| crystal | symmetry | system | functional | result |
|---|---|---|---|---|
| GeSi2Sn | P3m1, trigonal | -3% biaxial strain in the (10-10) plane | HSE12s | density of states within about 0.2 eV of the Fermi level 0.074 states/eV per atom |
| B2CrV | Amm2, orthorhombic | - | r2SCAN | density of states within about 0.2 eV of the Fermi level 0.520 states/eV per atom; mean Fermi velocity 3.662 10⁵ m/s |
| RuSc2Zn2 | I4/mmm, tetragonal | - | BLYP | density of states within about 0.2 eV of the Fermi level 0.373 states/eV per atom |
| ZrAuPdAl | F-43m | - | r2SCAN | density of states within about 0.2 eV of the Fermi level 0.423 states/eV per atom; mean Fermi velocity 6.027 10⁵ m/s; Drude plasma energy (mean over directions) 4.986 eV; resistivity times mean free path, ρλ (mean over directions) 13.02 10⁻¹⁶ Ω m² |
| CuNbPtRh | I-4m2, tetragonal | - | rMS-RPBEl | density of states within about 0.2 eV of the Fermi level 0.410 states/eV per atom; mean Fermi velocity 5.763 10⁵ m/s |
| GaInLaY | P4mm, tetragonal | - | PBEsol | density of states within about 0.2 eV of the Fermi level 0.617 states/eV per atom; mean Fermi velocity 3.600 10⁵ m/s; shear modulus (Hill average) 28.13 GPa; Young's modulus (Hill average) 73.26 GPa; elastic constant C11 78.17 GPa; elastic constant C12 51.32 GPa |
| Ti3Y | Cmcm, orthorhombic | on the lattice of ScTi3 | mBEEF | density of states within about 0.2 eV of the Fermi level 0.855 states/eV per atom |
| C2CdSiZr4 | P-6m2, hexagonal | on the lattice of Zr4InSiC2 | LDA | density of states within about 0.2 eV of the Fermi level 0.533 states/eV per atom |
| GeSi2Sn2 | R-3m, rhombohedral | +0.8% biaxial strain in the (0001) plane | PBEsol | density of states within about 0.2 eV of the Fermi level 0.133 states/eV per atom; energy relative to the unstrained cell 1.306 meV/atom; mean in-plane stress, positive in tension 0.951 GPa |
| AuTbY2Zn2 | P-3m1, trigonal | - | PBEsol | density of states within about 0.2 eV of the Fermi level 1.862 states/eV per atom; spin polarisation near the Fermi level -56.53 %; largest spin moment on one atom 5.860 μB |
| AgMg4Pd | P4/mmm, tetragonal | - | PBEsol | density of states within about 0.2 eV of the Fermi level 0.344 states/eV per atom; Drude plasma energy (mean over directions) 7.290 eV; Drude plasma energy (in the basal plane) 7.359 eV; Drude plasma energy (along c) 7.150 eV; resistivity times mean free path, ρλ (mean over directions) 10.09 10⁻¹⁶ Ω m²; resistivity times mean free path, ρλ (in the basal plane) 9.686 10⁻¹⁶ Ω m² |
| Ag5Sn | P-62m, hexagonal | - | r2SCAN+rVV10 | density of states within about 0.2 eV of the Fermi level 0.303 states/eV per atom |